Within DFT-PBEsol, an atomically thin sheet of gallium(II) selenide is found to have a computed direct band gap of 2.220 eV.
K2SnF4 (I4/mmm, #139) was studied in MACE-MPA-0 (machine-learned potential) (remark: without LO-TO splitting), where its top zone-centre optical mode equals 312 cm⁻¹.
Mg3P2 (P-3m1) was studied in DFT (r2SCAN), where its static dielectric constant ε0 equals 20.
ZrW (Cmmm, #65) (lattice parameters set to ZrTa values) was studied in DFT (r2SCAN), where its bulk modulus K equals 125 GPa.
Within DFT-PBE, PbAs2S4 (Pnma, #62) (pressurized to 4 GPa) is found to have a maximum distance from S to its first-shell neighbors of 2.513 Å and a dilatation ΔV/V of -11.35 %.
Within DFT-PBEsol, ZrTaTi6Si8 (Pmm2, #25) (pressurized to 8 GPa) is found to have a D(E) averaged from about 0.4 eV below to about 0.4 eV above EF of 0.553 states/eV per atom.
Within DFT-PBE, Hg5Zn3S7Se (P3m1, #156) ((11-20)-plane biaxial strain: -1.5%) is found to have a unit-cell parameter a of 4.069 Å, a lattice constant c of 26.86 Å, a volumetric mass density of 6.376 g cm⁻³, an average distance from each atom to its closest neighbor of 2.470 Å, a distance from sulfur to the closest atom in its first coordination shell of 2.337 Å and a maximum distance from S to its first-shell neighbors of 2.567 Å.
Mo6CoCu (Pm-3) was studied in DFT-PBEsol, where its volume equals 14 Å³ per atom.
HfSnSe2Te2 (Pm, #6) ((100)-plane biaxial strain: +1.2%) was studied in rev-vdW-DF2, where its volume equals 29 Å³ per atom.
Within DFT-PBE, HfWO5 (Pmc21, #26) (remark: doubtful) is found to have a me* of 1.01 m_e.
Within DFT (LDA), a sheet of AsGaSe2Te (+4.5% biaxial strain in its plane) is found to have a ΔE vs. the undeformed cell of 31.71 meV/atom and a mean in-plane stress (σxx + σyy)/2 (negative in compression) of 4.163 N/m.
MgAuGa (P-62m, #189) ((11-20)-plane biaxial strain: -1%) was studied in DFT (r2SCAN), where its strain along the (11-20) plane normal equals 0.949 %.
Within DFT-PBEsol, wurtzite gallium(III) nitride (P63mc, #186) is found to have a computed direct band gap of 1.895 eV. Experiment gives it a band gap of 3.4 eV (wurtzite, at Γ).
Sn4S7Se (R3m, #160) ((0001)-plane biaxial strain: +3.6%) was studied in DFT-PBEsol, where its me* equals 0.23 m_e.
W2V2S7Se (Pm, #6) was studied in PBE+D3(BJ), where its volumetric mass density equals 6.193 g cm⁻³, its average distance from each atom to its closest neighbor equals 2.368 Å, its unit-cell parameter a equals 5.488 Å, its b equals 3.165 Å, its lattice constant c equals 11.93 Å and its β (conventional cell) equals 90.28 deg.
MgZnO2 (P-4m2) (-2% biaxial strain in the (001) plane) was studied in DFT (LDA), where its volume equals 11 Å³ per atom.
Within DFT (r2SCAN), TiTa2W3 (P2/m) (+1.2% biaxial strain in the (100) plane) is found to have a maximum distance from W to its first-shell neighbors of 3.252 Å and a strain along the (100) plane normal of -1.121 %.
Within DFT-PBEsol, Pd3NiGeSi3 (Pm, #6) is found to have a volume of 14 Å³ per atom.
Cs2K2Mn3O6 (C2/m, #12) was studied in PBE+U, where its volume equals 22 Å³ per atom.
Within DFT-PBE, AuCuSn2 (P-6m2, #187) (ε = -3% along [1-100], all other strain components zero) is found to have a D(E) averaged from about 0.2 eV below to about 0.2 eV above EF of 0.335 states/eV per atom.
phenacite-type germanium(IV) nitride was studied in DFT-PBEsol, where its direction-averaged hole mass mh (harmonic mean) equals 6.668 m_e.
Rb2TaNbO6 (P4/mmm, #123) (sheared by +1.8% between the [110] and [001] axes) was studied in DFT-PBE, where its ΔE vs. the undeformed cell equals 1.435 meV/atom and its shear stress σs equals 1.893 GPa.
dhcp La (P63/mmc) (started as P63/mmc) was studied in DFT (r2SCAN), where its C33 equals 50.02 GPa, its C44 equals 12.11 GPa, its total energy relative to the hexagonal close-packed (A3) phase equals -31.13 meV/atom, its Poisson's ratio from the Hill-averaged bulk and shear moduli equals 0.253, its polycrystalline longitudinal sound velocity equals 2.610 km/s and its transverse elastic wave velocity in the polycrystal equals 1.502 km/s. When it is measured, the Poisson's ratio is 0.288 (A3 (hexagonal)), the longitudinal speed of sound is 2770 m/s (hexagonal, 293 K) and the transverse speed of sound is 1540 m/s (α).
Within optB88-vdW, silicon dioxide (C2/c, #15) is found to have a me* of 2.88 m_e. In the lab, SiO2 (amorphous) shows an electron mass of 0.5 m_e (film, tunnelling effective mass, thermally grown thin oxide, Fowler-Nordheim tunnelling).